surface step Rh(acac)(CO)₂* → Rh(acac)(CO)* + CO* on Al-precovered Rh(211) (5.6 Al/nm²), 1.78 nm² cell, acac: acetylacetonate by harmonic transition-state theory on RPBE//rev-vdW-DF2 (remark: it may split as it lands; may be too fast, as any rise to the separated fragments isn't counted) → lg(k_fwd/s⁻¹) at 200 °C 8.7, lg(k_fwd/s⁻¹) at 300 °C 9.4, lg(k_fwd/s⁻¹) at 400 °C 9.9
decomposition of SiBr₂CH₃* to CH₃* + SiBr₂* on the Si-terminated (101̄1) facet of hexagonal-phase MoSi₂ by harmonic transition-state theory on rev-vdW-DF2 (remark: this method missed its lab check on barriers; only an estimate, as no saddle converged) → lg(k_fwd/s⁻¹) at 200 °C 6.4, lg(k_fwd/s⁻¹) at 300 °C 7.4, lg(k_fwd/s⁻¹) at 400 °C 8.2, common logarithm of the rate constant of the back reaction in s⁻¹ per site, at 300 °C and unit coverages 3.1
SiHCl₃(ads) → SiCl₃(ads) + H(ads) on NiSi(010) (Ni/Si termination, b < a < c) by harmonic transition-state theory on r2SCAN+rVV10//rev-vdW-DF2 (remark: the same calculation in rev-vdW-DF2 missed its lab check on barriers) → lg(k_fwd/s⁻¹) at 200 °C 12.4, lg(k_fwd/s⁻¹) at 300 °C 12.4, lg(k_fwd/s⁻¹) at 400 °C 12.4, common logarithm of the rate constant of the back reaction in s⁻¹ per site, at 300 °C and unit coverages 6.9, log10 of the reactive sticking coefficient at 300 °C 0.0
CH₂NCH₂_ads → CH₂NCH_ads + H_ads on aluminum-terminated Ni₂Al₃(101̄1) by harmonic transition-state theory on rev-vdW-DF2 (remark: this method missed its lab check on barriers) → lg(k_fwd/s⁻¹) at 200 °C 6.3, lg(k_fwd/s⁻¹) at 300 °C 7.5, lg(k_fwd/s⁻¹) at 400 °C 8.3, common logarithm of the rate constant of the back reaction in s⁻¹ per site, at 300 °C and unit coverages 7.4
the reaction chd* → cyclo[CH2CHCHCHCHCH]* + H* on Mo(110) precovered with 10.7 CO per nm², 1.12 nm² cell, chd: 1,3-cyclohexadiene by harmonic transition-state theory on optB88-vdW//rev-vdW-DF2 (remark: the same calculation in rev-vdW-DF2 missed its lab check on clean surfaces' barriers; may be too fast, as any rise to the separated fragments isn't counted) → lg(k_fwd/s⁻¹) at 200 °C -0.9, lg(k_fwd/s⁻¹) at 300 °C 0.9, lg(k_fwd/s⁻¹) at 400 °C 2.3
the reaction BHOC(CH3)(CHC(CH3)(O))* → BOC(CH3)(CHC(CH3)(O))* + H* on Ir(100) by harmonic transition-state theory on optB88-vdW//rev-vdW-DF2 (remark: the same calculation in rev-vdW-DF2 missed its lab check on barriers; the saddle is mainly another motion than the bond's breaking) → lg(k_fwd/s⁻¹) at 200 °C 12.1, lg(k_fwd/s⁻¹) at 300 °C 12.2, lg(k_fwd/s⁻¹) at 400 °C 12.3, common logarithm of the rate constant of the back reaction in s⁻¹ per site, at 300 °C and unit coverages 4.2
the reaction Ti(cyclo[CCHCHCHCH])* → Ti* + cyclo[CCHCHCHCH]* on Al-terminated γ-TiAl(110) precovered with 15.3 Al per nm², 1.37 nm² cell by harmonic transition-state theory on RPBE//rev-vdW-DF2 (remark: the surface itself rearranges; the layer rearranges into a higher form than its reference, and a lower one may exist; the barrier may be far too high, as the path may not begin at the reactant's lowest pose; only an estimate, as no saddle converged) → lg(k_fwd/s⁻¹) at 200 °C -8.4, lg(k_fwd/s⁻¹) at 300 °C -4.6, lg(k_fwd/s⁻¹) at 400 °C -1.9
AlCl₂* + CuCl* → AlCl₃* + Cu* reaction on η2-phase CuAl(001) (Al/Cu-terminated, b < c < a) by harmonic transition-state theory on rev-vdW-DF2 (remark: this method missed its lab check on barriers; the saddle is only one stage's, and another may be higher; DFT didn't follow the whole path) → log10 of the forward rate constant in s⁻¹ at 200 °C, per site at unit coverages 9.9, log10 of the forward rate constant in s⁻¹ at 300 °C, per site at unit coverages 10.4, log10 of the forward rate constant in s⁻¹ at 400 °C, per site at unit coverages 10.7, common logarithm of the rate constant of the back reaction in s⁻¹ per site, at 300 °C and unit coverages 10.9